Computed values

With VASP (PBE), we obtain for ⅔ F + ⅓ H on Si(111) at −1.5% strain a grafting energy of -0.576 eV per site, an ionisation potential of 5.92 eV and an electron affinity of 5.49 eV.
With DFT-PBEsol, we obtain for ⅔ Sb + ⅓ H on Ge(111) at +0.7% strain a grafting energy of -0.382 eV per site.